Computed values

Task: estimate the ωB97M-V//r²SCAN+rVV10 result for the reaction Ni* + 2 Hacac(g) → Ni vacancy holding 2 H + Ni(acac)2(g) at a top Ni atom (originally bonded to 5 O) on bare (100) facet of NiO (lateral cell area of 1.38 nm²) (remark: r2SCAN+rVV10 missed its lab check on which materials etch; another spin state is close in energy).
Answer: overall reaction energy per atom removed 0.33 eV

Task: estimate the HSE06 result for a Si dangling bond (backed by two Si and one O) with B in place of the Si near the interface of HfO2 on Si(001) (bottom interface Si(001)/HfO2, no. 2, 0.6 Å on the Si side) (remark: one site in one model; shallow levels aren't counted).
Answer: charge state stable for all Fermi levels in the Si band gap 0.00 e

Q: What does PBEsol ΔSCF on r²SCAN+rVV10 geometries give for a P atom (bonded to 3 O and C) of intact adsorbed BuPO3H2 on hydroxylated m-HfO2(-111) with terminal and bridging OH coverages of 2.3 and 2.3 nm⁻² (adsorbed at a surface density of 0.76 × 10¹⁴ per cm²) (remark: its lab check passed, but had no case like this; at best metastable, as a reacted form is lower)?
A: The P 2p3/2 core ionization energy (relative to the vacuum level of the surface with no adsorbate, calibrated using one experimental peak) is 138.24 eV.

Task: estimate the r2SCAN result for an O atom (of a hydroxyl; neighbours In at 2.11 Å (which has 5 O), Zn at 2.12 Å (4 O), Zn at 2.42 Å (5 O); H at 0.985 Å; 0.99 Å from the defect) at interstitial H (charge -1; as a hydroxyl; nearest metals Zn at 2.3 Å, Ga at 2.5 Å, In at 2.5 Å, Zn at 2.7 Å and Ga at 2.8 Å) in a-InGaZnO (In:Ga:Zn = 4:1:1) (remark: not checked against measurements; a learned potential made the glass; it may ionize in a larger cell; metals trap two of the electrons, and in HSE06 such forms are almost never as stable as charge +1; without the cell's charged background, about 0.2 eV higher per unit of positive charge; with the core hole its sign may differ).
Answer: O 1s XPS binding energy shift (initial-state approximation) referenced to the mean of all O sites in the defect-free film 0.40 eV and defect-induced initial-state shift in the O 1s binding energy of the same atom 0.10 eV

Task: estimate the LAK result for Ti replacing Hf in the Ti3AlC(001)/m-HfO2(001)/Ti3AlC(001) MIM stack (interface 1, 3.0 Å from the electrode's outermost plane, site with 6 O neighbours, 7.5×10¹³ per cm²) (remark: one site in one model; not checked against measurements).
Answer: formation energy at the electrode's Fermi level (against hcp Ti and hcp Hf) 0.73 eV

Task: estimate the PBE0-D3(BJ)//ωB97X-D3(BJ) result for dissociative electron attachment to gas-phase TiH3 yielding H⁻ and TiH2 (remark: not checked against measurements).
Answer: 0 K thermochemical threshold energy 1.83 eV

Q: What does r²SCAN-D4//ωB97X-D3(BJ) give for the gas-phase reaction MoO2Cl2 + C6H5OH → MoO(OC6H5)(OH)Cl2 (second reactant: a molecular model of a phenolic hydroxyl; surface modeled: an oxidised carbon mask, or a resist) (remark: not checked against measurements)?
A: The molar reaction enthalpy ΔrH at T = 298 K is -37.4 kJ/mol.

Task: estimate the transition-state theory on PBE0-D3(BJ) result for the gas-phase reaction InMe2(NHMe) → InHMe2 + HN=CH2 (remark: not checked against measurements).
Answer: decadic logarithm of k∞ in s⁻¹ at a temperature of 200 °C -3.0, decadic logarithm of k∞ in s⁻¹ at a temperature of 300 °C -0.2 and decadic logarithm of k∞ in s⁻¹ at a temperature of 400 °C 1.7

Q: What does r²SCAN+rVV10 give for the reaction N-H* + Ru(EtCp)2 → N-Ru(EtCp)* + EtCpH (Ru(EtCp)2 = bis(ethylcyclopentadienyl)ruthenium) at a full inhibitor layer of dichlorodimethylsilane (bound by SiMe2Cl2 + H* → SiC2H6Cl* + HCl; 2.6 per nm²) on amorphous Si3N4 with 4.3 NH2 and 4.3 NH per nm² (1.16 nm² cell) (remark: an unconfirmed saddle; one patch of a glass that a learned potential made; the slab has a lower form)?
A: The d(H–C) of the reacting pair at the TS is 1.28 angstrom, the d(Ru–N) of the reacting pair at the TS is 2.32 angstrom, the d(N–H) of the reacting pair at the TS is 1.55 angstrom, the reacting Ru-C distance at the transition state, shortest of 5 is 2.27 angstrom and the longest reacting Ru–C bond distance in the transition-state structure, of 5 is 3.62 angstrom.

Q: What does LAK on r²SCAN geometries give for an O atom (bonded to 2 In and 1 Ga; 3.59 Å from the defect) at interstitial H (charge +1; as a hydroxyl; nearest metals Ga at 2.3 Å, Ga at 2.3 Å, Zn at 2.4 Å, Zn at 2.5 Å and In at 2.6 Å) in a-InGaZnO (In:Ga:Zn = 2:2:1) (remark: such values missed their lab check; a learned potential made the glass; includes a lasting rearrangement of the glass)?
A: The C_Q(¹⁷O) is 4.47 MHz.

Q: What does r²SCAN-D4//ωB97X-D3(BJ) give for the gas-phase ion-pair formation e⁻ + AlMe(OH) → AlMe⁺ + OH⁻ + e⁻ (remark: not checked against measurements)?
A: The 0 K thermochemical threshold energy is 10.13 eV.

Q: What does r²SCAN+rVV10 give for the reaction Al* + F* + HCOOH(g) → Al(HCOO)* + HF(g) at a top Al atom (originally bonded to 5 F) on amorphous AlF3 (1.39 nm² cell) (remark: not checked against measurements; one site of one small amorphous model)?
A: The reaction energy of ligand uptake is -0.40 eV.

Q: What does rev-vdW-DF2//r²SCAN+rVV10 give for the reaction F* + BF2* → BF3 (ligand's removal by a reducing agent's fragment; following BF3 → BF2* + F*; the grafted B is bonded to one Ru of the surface) on adsorbate-free Ru(0001) (1.01 nm² slab cell) (remark: not checked against measurements)?
A: The energy of reaction to the separated products is -0.32 eV, the energy of reaction to the adsorbed products (desorption not included) is -0.36 eV and the energy cost of desorbing the gaseous product from the surface is 0.04 eV.

Task: estimate the PBEsol result for HfO2 (Pca2₁) doped with Sn at 25% of the cation sublattice (fully relaxed Hf24Sn8O64 supercell, one special quasi-random structure) (remark: not checked against measurements).
Answer: ε∞ (mean) 5.14

Task: estimate the r²SCAN-D4//PBE0-D3(BJ) result for the gas-phase reaction Pt(CO)3(NH3) → Pt(CO)2(NH3) + CO (remark: not checked against measurements).
Answer: bond dissociation enthalpy (BDE) at 298 K 85.8 kJ/mol

Task: estimate the r²SCAN+rVV10 with HSE06 band edges result for interstitial F in alpha-GeSe (Pnma) (with the pure elements as reservoirs) (remark: a lower state may be missing; not checked against measurements).
Answer: formation energy (EF = Eg/2) -2.42 eV and favored charge state for the Fermi level at the gap center 1 e

Task: estimate the r²SCAN + harmonic transition-state theory result for H(i) diffusion in Rh (#225) (excl. tunneling effects) (remark: this method missed its lab check on activation energies).
Answer: ratio of the diffusion coefficient of deuterium to that of hydrogen at 100 °C 1.51, ratio of the diffusion coefficient of deuterium to that of hydrogen at 400 °C 0.96 and ratio of the diffusion coefficient of deuterium to that of hydrogen at 800 °C 0.81

Task: estimate the LAK on r²SCAN geometries result for an O atom (bonded to 3 In and 1 Zn at 1.97 to 2.27 Å) in low-density a-InGaZnO4 model with ρ = 5.53 g·cm⁻³ (quenched sample no. 3, free of defects) (remark: such values missed their lab check; a learned potential made the glass).
Answer: C_Q(¹⁷O) 1.33 MHz

Task: estimate the HISS result for oxygen vacancy near the interface of silicon (111) with SiO2 (2-coordinated site (all Si) in amorphous SiO2, 5.6 Å away from interface 2) (remark: one site in one model; the same calculation in HSE06 missed its lab check).
Answer: U_eff (q = +1) -2.11 eV

Task: estimate the rev-vdW-DF2 result for NH3 on the bare TiN(100) surface (molecularly adsorbed at 0.86 per nm²).
Answer: min. d(N–Ti), adsorbate N to surface Ti 2.29 angstrom

Q: What does PBEsol give for HfO2 (Pca2₁) doped with Sn at 3.12% of the cation sublattice (unstressed, a single quasi-random Hf31SnO64 supercell, uniform P reversal in which polar and spacer layers trade places) (remark: the same calculation in r2SCAN+rVV10 missed its lab check; real films switch at far lower fields)?
A: The ideal coercive field from the steepest point of the switching energy profile, forward is 15.2 MV/cm and the backward-switching intrinsic Ec, from the steepest gradient of the energy–polarization path is 15.3 MV/cm.

Q: What does rev-vdW-DF2 give for SiClI2 adsorbed on Si-terminated PtSi(011) (axes b < a < c) (remark: a bond is so stretched that an adsorbate may be little more than its pieces)?
A: The net charge of the adsorbed species by Bader analysis is -0.67 e, the work function change upon adsorption at one adsorbate per 1.58 nm² is -0.32 eV and the harmonic ν_max of the adsorbate is 283 1/cm.

Task: estimate the r2SCAN result for oxygen interstitial (O_i) in amorphous Ga-Zn oxide with Ga:Zn = 5:1 (charge -2, as an oxide ion, with O bonded to Ga at 1.82 Å, Zn at 1.93 Å, Ga at 1.99 Å) (remark: a learned potential made the glass).
Answer: maximum harmonic wavenumber ν̃_max of the defect atoms, host held fixed 668 1/cm and Bader partial charge on that oxygen -1.31 e

Task: estimate the PBEsol result for η-MgZn2 (relaxed using the r2SCAN functional).
Answer: vF (Fermi-surface average) 9.05 ×10⁵ m/s